compound, space group, system, theory, result
GaVO4, P-1, -, HSE06, calculated E_gap 3.4 eV
MoN2, P-6m2, -, r2SCAN, "lattice thermal conductivity along the most conductive direction at 300 K (BTE, r2SCAN) 181.04 W/m·K"
InAu2Sb, P-6m2, -, r2SCAN, resistivity ρ at 300 K 16 uOhm cm
Ge5As4P25, P-1, "gap: HSE06, wavelength: 589, thickness: 500", "an independent-particle absorption spectrum (r2SCAN+rVV10, shifted to HSE06's gap)", calculated optical absorption edge minus bandgap 0.06 eV; index of refraction at 589 nm 3.66; birefringence at a wavelength of 589 nm 0.373
Pb6Tl6CdK6, R-3, -, r2SCAN, crystallographic density Dx 6.73 g/cm³; decomposition energy ΔEd (compound minus competing phases) 27 meV/atom; crystal binding energy relative to isolated atoms 2.08 eV atom⁻¹
InBaO, P4/mmm, -, r2SCAN, crystallographic density Dx 6.40 g/cm³; decomposition energy ΔEd (compound minus competing phases) 72 meV/atom; crystal binding energy relative to isolated atoms 4.22 eV atom⁻¹; density of states at the Fermi level 0.17 per eV per atom
Ga2Si3Se2, P-3m1, -, r2SCAN+rVV10, formation enthalpy -0.4 eV atom⁻¹
HfNb4N, P4/nmm, spin-orbit: if heavy, "Eliashberg theory (on r2SCAN's linear response, with PBEsol's spin-orbit correction)", "clean-limit coherence length (r2SCAN, with any SOC correction) 25 nm; superconducting gap variation across the Fermi surface (r2SCAN, SOC-corrected where applicable) 23 %; product λ⟨ω²⟩ of EPC constant and mean square phonon frequency in r2SCAN, with any SOC correction 404 meV²"